First-principles data

MnP-type PdSi(010) with one C adatom per surface cell, surface area per cell: 137 Å² / r²SCAN / average interfacial Pd-C bond length (added atoms to substrate) 2.32 angstrom / average interfacial Si-C bond length (added atoms to substrate) 1.81 angstrom